Calculated properties

Crystal, Space group, System, Theory, Remark, Result
TiVSn₂O₈, Immm, -, GGA-PBEsol, -, magnetic moment 0.08 μ_B/atom
Zn₂GaNO₂, Cmc2₁, -, vdW-DF-cx, -, E_f -1.40 eV/atom
Sr₂LaAl₉, R3̄m, -, SCAN, doubtful: it includes the strain energy of another functional's geometry, E_f -0.30 eV/atom
ScCuSeTe, R3̄m, -, GGA-PBEsol, without LO-TO splitting, maximum zone-center phonon frequency (no LO-TO splitting) 255 cm⁻¹
MgHfGa₂, P4/mmm, -, HSE, -, DOS within ~0.2 eV of EF 0.250 states/eV per atom; average vF 9.457 10⁵ m/s
CrNi, P4/mmm, -, r²SCAN, without LO-TO splitting, maximum zone-center phonon frequency (no LO-TO splitting) 305 cm⁻¹
TaNbTiN₃, Amm2, -, PET-OMAD-S (machine-learned potential), -, lowest Γ-point phonon frequency excluding acoustic modes (imaginary reported as negative) 149.2 cm⁻¹
Pb₃Si₅, Pmm2, -, HSE12s, -, calculated band-gap energy 0.00 eV
RuCuAl, P4/nmm, -, GGA-PBEsol, -, mean atomic volume 12.7 Å³/atom
La₂AuGe, Fm3̄m, -, HISS+SOC, without LO-TO splitting, maximum zone-center phonon frequency (no LO-TO splitting) 120 cm⁻¹
Y₂Ni₂Ga, Immm, "(001)-plane biaxial strain: +1.5%, cell clamped out of plane", GGA-PBEsol, -, lowest Γ-point phonon frequency excluding acoustic modes (imaginary reported as negative) 123.3 cm⁻¹
Sn₃InO, Pm3̄m, -2% isotropic strain within the (001) plane, r²SCAN, -, mean atomic volume 22.5 Å³/atom